Calculations on n-type carriers in STO (SrTiO3) (space group P2_1/m) with HSE06 with spin–orbit coupling (remark: The electrons are so heavy that they may hop rather than move in bands, which the calculation assumes) yield a Seebeck coefficient (1e+18 cm⁻³ doping, 900 K) of -874 uV/K, a Seebeck coefficient (1e+19 cm⁻³ doping, 900 K) of -676 uV/K, a Seebeck coefficient (1e+20 cm⁻³ doping, 900 K) of -478 uV/K and a Seebeck coefficient (1e+21 cm⁻³ doping, 900 K) of -283 uV/K. With r²SCAN with spin–orbit coupling, we obtain for hole carriers in Ni1 Ta1 Te5 (space group Cmcm) (remark: The undoped crystal's own electrons and holes change the coefficient by 10 μV/K or more up to 10²¹ per cm³ at 300 K, up to 10²¹ at 600 K and up to 10²¹ at 900 K, and the second set's often at heavier doping and lower temperature too. Those values, of which some even have their sign reversed, hang on the overlap, and on giving electrons and holes the same relaxation time. r2SCAN can close a real gap. HSE06 gives these bands no gap) a Seebeck coefficient (1e+18 cm⁻³ doping, 900 K) of -5 uV/K, a Seebeck coefficient (1e+19 cm⁻³ doping, 900 K) of -5 uV/K, a Seebeck coefficient (1e+20 cm⁻³ doping, 900 K) of -5 uV/K and a Seebeck coefficient (1e+21 cm⁻³ doping, 900 K) of -3 uV/K. With r²SCAN with spin–orbit coupling, we obtain for electrons in Nb3Ru5B2 (space group P4/mbm) (remark: The undoped crystal's own electrons and holes change the coefficient by 10 μV/K or more up to 10²¹ per cm³ at 300 K, up to 10²¹ at 600 K and up to 10²¹ at 900 K, and the second set's often at heavier doping and lower temperature too. Those values, of which some even have their sign reversed, hang on the overlap, and on giving electrons and holes the same relaxation time. r2SCAN can close a real gap) a Seebeck coefficient (1e+19 cm⁻³ doping, 900 K) of 4 uV/K. With HSE06 with spin–orbit coupling, we obtain for holes in beta-GaS (space group P63/mmc) a Seebeck coefficient (1e+21 cm⁻³ doping, 900 K) of 80 uV/K. Calculations on holes in Ir2ZnB2 (space group I4/mmm) with HSE06 with spin–orbit coupling yield a Seebeck coefficient (1e+18 cm⁻³ doping, 900 K) of 19 uV/K, a Seebeck coefficient (1e+19 cm⁻³ doping, 900 K) of 20 uV/K, a Seebeck coefficient (1e+20 cm⁻³ doping, 900 K) of 23 uV/K and a Seebeck coefficient (1e+21 cm⁻³ doping, 900 K) of 37 uV/K. With r²SCAN with spin–orbit coupling, we obtain for holes in GeSb2Te4 (space group Pbam) (remark: The undoped crystal's own electrons and holes change the coefficient by 10 μV/K or more up to 10¹⁸ per cm³ at 300 K, up to 10²⁰ at 600 K and up to 10²⁰ at 900 K, and the second set's often at heavier doping and lower temperature too. Those values, of which some even have their sign reversed, hang on the gap, and on giving electrons and holes the same relaxation time. r2SCAN usually makes a gap too narrow. HSE06 gives these bands a gap of 0.38 eV) a Seebeck coefficient (1e+19 cm⁻³ doping, 900 K) of 1 uV/K. With r²SCAN with spin–orbit coupling, we obtain for n-type carriers in Ba3 Cu2 Mg2 P4 (space group P-3m1) (remark: The undoped crystal's own electrons and holes change the coefficient by 10 μV/K or more up to 10¹⁸ per cm³ at 300 K, up to 10¹⁹ at 600 K and up to 10²⁰ at 900 K, and the second set's often at heavier doping and lower temperature too. Those values, of which some even have their sign reversed, hang on the gap, and on giving electrons and holes the same relaxation time. r2SCAN usually makes a gap too narrow. HSE06 gives these bands a gap of 0.72 eV) a Seebeck coefficient (1e+19 cm⁻³ doping, 900 K) of 8 uV/K. With HSE06 with spin–orbit coupling, we obtain for electrons in tetragonal PdO (space group P42/mmc) a Seebeck coefficient (1e+18 cm⁻³ doping, 900 K) of -240 uV/K, a Seebeck coefficient (1e+19 cm⁻³ doping, 900 K) of -471 uV/K, a Seebeck coefficient (1e+20 cm⁻³ doping, 900 K) of -289 uV/K and a Seebeck coefficient (1e+21 cm⁻³ doping, 900 K) of -117 uV/K. With r²SCAN with spin–orbit coupling, we obtain for n-type carriers in Nb1 Pd2 Sn2 Y1 (space group Pmn2_1) (remark: The undoped crystal's own electrons and holes change the coefficient by 10 μV/K or more up to 10¹⁹ per cm³ at 600 K and up to 10²⁰ at 900 K, and the second set's often at heavier doping and lower temperature too. Those values hang on the gap, and on giving electrons and holes the same relaxation time. HSE06 gives these bands a gap of 0.54 eV) a Seebeck coefficient (1e+18 cm⁻³ doping, 900 K) of -75 uV/K. With r²SCAN with spin–orbit coupling, we obtain for n-type carriers in As3 Sr2 Zn2 (space group C2/m) (remark: The undoped crystal's own electrons and holes change the coefficient by 10 μV/K or more up to 10¹⁹ per cm³ at 600 K and up to 10²⁰ at 900 K, and the second set's often at heavier doping and lower temperature too. Those values hang on the gap, and on giving electrons and holes the same relaxation time. r2SCAN usually makes a gap too narrow. HSE06 gives these bands a gap of 0.65 eV) a Seebeck coefficient (1e+18 cm⁻³ doping, 900 K) of -2 uV/K. Calculations on holes in Lu2Sn2O7 (space group Fd-3m) with HSE06 with spin–orbit coupling yield a Seebeck coefficient (1e+18 cm⁻³ doping, 900 K) of 814 uV/K, a Seebeck coefficient (1e+19 cm⁻³ doping, 900 K) of 616 uV/K, a Seebeck coefficient (1e+20 cm⁻³ doping, 900 K) of 418 uV/K and a Seebeck coefficient (1e+21 cm⁻³ doping, 900 K) of 224 uV/K. Calculations on hole carriers in Au1 La1 Sb1 (space group P6_3/mmc) with r²SCAN with spin–orbit coupling (remark: The undoped crystal's own electrons and holes change the coefficient by 10 μV/K or more up to 10²⁰ per cm³ at 300 K, up to 10²⁰ at 600 K and up to 10²⁰ at 900 K, and the second set's often at heavier doping and lower temperature too. Those values, of which some even have their sign reversed, hang on the overlap, and on giving electrons and holes the same relaxation time. r2SCAN can close a real gap) yield a Seebeck coefficient (1e+18 cm⁻³ doping, 900 K) of -2 uV/K, a Seebeck coefficient (1e+19 cm⁻³ doping, 900 K) of 1 uV/K and a Seebeck coefficient (1e+20 cm⁻³ doping, 900 K) of 24 uV/K.